- IrTa₃O₉ (P6₃22), gap: HSE06, wavelength: 589, thickness: 500: r²SCAN with independent particles and HSE06's gap, where absorption reaches 1 per μm absorption onset (α = 1 μm⁻¹) 3.45 eV
- V₂WO₆ (Pbcn): r²SCAN+U with independent particles and r²SCAN+U's gap, where absorption reaches 1 per μm (remark: 0.40 eV above the gap) absorption onset (α = 1 μm⁻¹) 0.71 eV
- Ga2Ge2TeSe (R3m): r²SCAN+D4 with independent particles and HSE06's gap, where absorption reaches 1 per μm absorption onset (α = 1 μm⁻¹) 1.01 eV
- BaY2ZrTe6 (P-31m): an independent-particle absorption spectrum (r²SCAN, shifted to HSE06's gap) (remark: by direct transitions alone, 0.40 eV above the indirect gap) absorption onset (α = 1 μm⁻¹) 1.64 eV
- KIn₃S₅ (R32): an independent-particle absorption spectrum (r²SCAN+rVV10, shifted to HSE06's gap) absorption onset (α = 1 μm⁻¹) 2.90 eV, Δn(ω→0) in the IPA 0.016, difference in optical absorption threshold between polarizations 0.03 eV, long-wavelength refractive index (IPA) 2.19, IPA optical dielectric constant 4.78, calculated optical absorption edge minus bandgap 0.07 eV
- ZnGa4Se5 (P-3m1): r²SCAN with independent particles and HSE06's gap, where absorption reaches 1 per μm absorption onset (α = 1 μm⁻¹) 1.73 eV
- ZrO(O₂) (P2₁/m): r²SCAN with independent particles and G0W0's gap, where absorption reaches 1 per μm (remark: by direct transitions alone, 0.22 eV above the indirect gap) absorption onset (α = 1 μm⁻¹) 6.32 eV
- KInI₂ (Pnma): r²SCAN with independent particles and HSE06's gap, where absorption reaches 1 per μm (remark: by direct transitions alone, 0.11 eV above the indirect gap) absorption onset (α = 1 μm⁻¹) 1.53 eV
- La₃TaV₂O₉ (P2₁/c), gap: own, wavelength: 589, thickness: 50: r²SCAN+U with independent particles and r²SCAN+U's gap, where absorption reaches 1 per μm absorption onset (α = 1 μm⁻¹) 1.58 eV
- Mg₃P₁₆Te₃ (Pmn2₁): r²SCAN+rVV10 with independent particles and HSE06's gap, where absorption reaches 1 per μm absorption onset (α = 1 μm⁻¹) 1.10 eV
- Li2ScZrSb8O15N (C2), gap: HSE06, wavelength: 589, thickness: 500: r²SCAN+rVV10 with independent particles and HSE06's gap, where absorption reaches 1 per μm (remark: by direct transitions alone, 0.22 eV above the indirect gap) absorption onset (α = 1 μm⁻¹) 3.31 eV
- NaMgGeTe3 (P-31m), gap: HSE06, wavelength: 248, thickness: 500: r²SCAN with independent particles and HSE06's gap, where absorption reaches 1 per μm (remark: by direct transitions alone, 0.31 eV above the indirect gap) absorption onset (α = 1 μm⁻¹) 2.31 eV
- K₄BaU₃O₁₂ (Fmm2): r²SCAN+rVV10 with independent particles and HSE06's gap, where absorption reaches 1 per μm (remark: by direct transitions alone, 0.72 eV above the indirect gap) absorption onset (α = 1 μm⁻¹) 4.64 eV
- InGa₃As₄ (P4̄3m): r²SCAN+rVV10 with independent particles and G0W0's gap, where absorption reaches 1 per μm absorption onset (α = 1 μm⁻¹) 1.09 eV
- Y₃Zr₉Pt₉Au₃Sb₁₄As₂ (R3): r²SCAN with independent particles and HSE06's gap, where absorption reaches 1 per μm (remark: by direct transitions alone, 0.20 eV above the indirect gap) absorption onset (α = 1 μm⁻¹) 1.26 eV
- CaYCrTcO₆ (P2₁): r²SCAN+U with independent particles and r²SCAN+U's gap, where absorption reaches 1 per μm (remark: by direct transitions alone, 0.89 eV above the indirect gap) absorption onset (α = 1 μm⁻¹) 2.30 eV
- germanium(II) telluride (P6₃mc), gap: HSE06, wavelength: 589, thickness: 500: r²SCAN with independent particles and HSE06's gap, where absorption reaches 1 per μm (remark: by direct transitions alone, 0.81 eV above the indirect gap) absorption onset (α = 1 μm⁻¹) 2.01 eV
- Ra2CuO3 (Immm): r²SCAN+U with independent particles and r²SCAN+U's gap, where absorption reaches 1 per μm (remark: by direct transitions alone, 0.13 eV above the indirect gap) absorption onset (α = 1 μm⁻¹) 1.42 eV
- Ga₂SnSe₃ (P3m1): r²SCAN+rVV10 with independent particles and HSE06's gap, where absorption reaches 1 per μm (remark: by direct transitions alone, 0.37 eV above the indirect gap) absorption onset (α = 1 μm⁻¹) 1.85 eV
- RhSiTe (P21/c), gap: own, wavelength: 2000, thickness: 500: r²SCAN with independent particles and HSEsol's gap, where absorption reaches 1 per μm (remark: by direct transitions alone, 0.31 eV above the indirect gap) absorption onset (α = 1 μm⁻¹) 1.35 eV
- CuAlGeSiAs₄ (I4̄), gap: HSE06, wavelength: 193, thickness: 500: r²SCAN with independent particles and HSE06's gap, where absorption reaches 1 per μm (remark: by direct transitions alone, 0.29 eV above the indirect gap) absorption onset (α = 1 μm⁻¹) 1.58 eV
- Zn₂BeO₃ (Imm2): r²SCAN with independent particles and HSE06's gap, where absorption reaches 1 per μm absorption onset (α = 1 μm⁻¹) 3.64 eV
- (B₃P₄H₁₆)(BF₄) (Cm), gap: HSE06, wavelength: 589, thickness: 500: r²SCAN+rVV10 with independent particles and HSE06's gap, where absorption reaches 1 per μm (remark: by direct transitions alone, 0.02 eV above the indirect gap) absorption onset (α = 1 μm⁻¹) 6.93 eV
- YSiHBrF₃ (Pm): r²SCAN with independent particles and HSE06's gap, where absorption reaches 1 per μm absorption onset (α = 1 μm⁻¹) 3.72 eV
- Ba4YBi2TaO12 (P2/m), gap: HSE06, wavelength: 589, thickness: 500: r²SCAN with independent particles and HSE06's gap, where absorption reaches 1 per μm (remark: by direct transitions alone, 0.93 eV above the indirect gap) absorption onset (α = 1 μm⁻¹) 2.65 eV
- Fe4O5 (P21), gap: own, wavelength: 589, thickness: 30: r²SCAN+U with independent particles and r²SCAN+U's gap, where absorption reaches 1 per μm (remark: by direct transitions alone, 0.41 eV above the indirect gap) absorption onset (α = 1 μm⁻¹) 1.34 eV
- FeVO₃ (R32): r²SCAN+U with independent particles and r²SCAN+U's gap, where absorption reaches 1 per μm (remark: by direct transitions alone, 0.22 eV above the indirect gap) absorption onset (α = 1 μm⁻¹) 0.52 eV
- manganese metastannate (Pnma): r²SCAN+U with independent particles and r²SCAN+U's gap, where absorption reaches 1 per μm (remark: 0.80 eV above the gap) absorption onset (α = 1 μm⁻¹) 2.42 eV
- Si3F10 (C2): r²SCAN with independent particles and HSE06's gap, where absorption reaches 1 per μm absorption onset (α = 1 μm⁻¹) 3.26 eV
- Ca₂AgO₃ (C2/c): r²SCAN with independent particles and HSE06's gap, where absorption reaches 1 per μm absorption onset (α = 1 μm⁻¹) 1.43 eV
- MnFe2TiO6 (Pna21): r²SCAN+U with independent particles and r²SCAN+U's gap, where absorption reaches 1 per μm absorption onset (α = 1 μm⁻¹) 2.02 eV
- RbAu (Fm-3m): r²SCAN with independent particles and HSE06's gap, where absorption reaches 1 per μm absorption onset (α = 1 μm⁻¹) 2.65 eV